crystal, system, method, remark, Δφ_Bn on switching P from pointing toward the electrode to pointing away from it [eV]
a shorted capacitor of polar (Pca21) Hf0.5Zr0.5O2 (111) between Ru(0001) electrodes, "6 cation planes thick, ordered alloy, hcp Ru strained to fit the film, abrupt single-domain model, polarization counted from cubic fluorite, with 1/2 H added for each outermost cation at its top interface, at the top electrode", PBEsol with a finer k-mesh on r2SCAN+rVV10 geometries, the same calculation in r2SCAN+rVV10 missed its lab check; includes any change in the interface's bonding, -0.05
a shorted capacitor of tetragonal (P4mm) BaTiO3 (001) between RuO2-ended SrRuO3(001) electrodes, "25 cation planes thick, ending in BaO, cubic perovskite SrRuO3 strained to fit the film, abrupt single-domain model", PBEsol on r2SCAN+rVV10 geometries, "the same calculation in r2SCAN+rVV10 missed its lab check; sensitive to spin; a band edge is near the Fermi level in r2SCAN+rVV10, so carriers may spill into the film; includes any change in the interface's bonding", 0.81
T-phase (P4mm) PbTiO3 (001) layer between two grounded Pt (001) contacts, "17 cation planes thick, ending in PbO, fcc Pt strained to fit the film, abrupt single-domain model, with La in place of all the outermost cations at its top interface, at the top electrode", PBEsol on r2SCAN+rVV10 geometries, "the same calculation in r2SCAN+rVV10 missed its lab check; carriers spilled into the film in r2SCAN+rVV10, so barriers and fields reflect a pinned band edge, not the interface; a band edge is near the Fermi level in r2SCAN+rVV10, so carriers may spill into the film; includes any change in the interface's bonding", 1.93
ferroelectric o-phase (Pca21) Hf0.5Zr0.5O2 (001) layer between two grounded Mo (111) contacts, "monodomain ferroelectric 8 cation layers thick, bcc Mo strained to be commensurate with it, ordered cation sublattice, sharp interfaces, zero of polarization at cubic fluorite", PBEsol with a finer k-mesh on r2SCAN+rVV10 geometries, the same calculation in r2SCAN+rVV10 missed its lab check; the electrode is strained by up to 6.3%; an electrode reconstructed; includes any change in the interface's bonding, -0.70
slab of Pca2_1 Hf0.5Zr0.5O2(001) in contact on both sides with the (001) surface of short-circuited tungsten electrodes, "monodomain ferroelectric 8 cation layers thick, bcc W strained to be commensurate with it, ordered cation sublattice, sharp interfaces, zero of polarization at cubic fluorite", LDA on r2SCAN+rVV10 geometries, the same calculation in r2SCAN+rVV10 missed its lab check; the electrode is strained by up to 5.2%; includes any change in the interface's bonding, -0.19
parallel-plate capacitor of wurtzite-type Al0.67Sc0.33N(0001) with both Pt(111) plates grounded, "8 cation planes thick, ordered alloy with zigzag chains of the rarer cation, at +2% biaxial strain, fcc Pt strained to fit the film, abrupt single-domain model", RPBE on r2SCAN+rVV10 geometries, the same calculation in r2SCAN+rVV10 missed its lab check; includes any change in the interface's bonding, -0.10
parallel-plate capacitor of wurtzite-type Al0.67Sc0.33N(0001) with both Al(111) plates grounded, "8 cation planes thick, ordered alloy with zigzag chains of the rarer cation, fcc Al strained to fit the film, abrupt single-domain model, with 1 N added for each outermost cation at its top interface, at the top electrode", PBEsol with a finer k-mesh on r2SCAN+rVV10 geometries, "the same calculation in r2SCAN+rVV10 missed its lab check; an electrode reconstructed; a band edge is near the Fermi level in r2SCAN+rVV10, so carriers may spill into the film; includes any change in the interface's bonding", 1.32